First-principles data

| Compound | System | Theory | Remark | Charge state stable throughout the band gap of Al₀.₂₅Ga₀.₇₅N [e] |
|---|---|---|---|---|
| gallium on the aluminum site near the Al₂O₃/Al₀.₂₅Ga₀.₇₅N(0001) interface | 2.2 Å from the Ga-face Al₀.₂₅Ga₀.₇₅N (0001) interface (interface 1) into the amorphous Al₂O₃, bonded to 5 O | TASK | one site in one model; shallow levels aren't counted | 0.00 |
| Si dangling bond with three N back-bonds where B replaces the Si, near the Si₃N₄/Al₀.₂₅Ga₀.₇₅N interface on the polar faces | amorphous Si₃N₄ on Al₀.₂₅Ga₀.₇₅N(000-1) (N face), interface no. 2, 5.1 Å from the interface into the Si₃N₄ | HISS | one site in one model; shallow levels aren't counted | 0.00 |